First-principles data

Compound & Symmetry & Functional & Remark & Result \\
\hline
F6HfMg & No. 148 & HSE06 & - & position of the strongest Raman peak (HSE06) 264 cm^-1; dS/dΩ of the strongest Raman line with ω > 50 cm⁻¹ (HSE06) 14.4 10⁻⁹ per cm and steradian; HSE06 Raman efficiency summed over all non-longitudinal modes above 50 cm⁻¹ 20.4 10⁻⁹ per cm and steradian; fraction of the total integrated Raman intensity in the strongest peak (HSE06) 70 %; ω_max(Γ) in HSE06 without LO-TO splitting 663 cm^-1 \\
zinc selenide & No. 180 & HSE06+D3 & with a line 69% as strong at 240 cm⁻¹ & position of the strongest Raman peak (HSE06) 176 cm^-1 \\
Li2NiTi4O4(PO4)4 & P-1 & HSE06 & - & position of the strongest Raman peak (HSE06) 709 cm^-1; dS/dΩ of the strongest Raman line with ω > 50 cm⁻¹ (HSE06) 477.7 10⁻⁹ per cm and steradian; HSE06 Raman efficiency summed over all non-longitudinal modes above 50 cm⁻¹ 1336.2 10⁻⁹ per cm and steradian; fraction of the total integrated Raman intensity in the strongest peak (HSE06) 36 %; ω_max(Γ) in HSE06 without LO-TO splitting 1180 cm^-1 \\
zirconium germanate & No. 141 & HSE06 & with a line 78% as strong at 195 cm⁻¹ & position of the strongest Raman peak (HSE06) 381 cm^-1 \\
Cl3LiMn & No. 148 & HSE06 & with a line 90% as strong at 243 cm⁻¹ & position of the strongest Raman peak (HSE06) 148 cm^-1 \\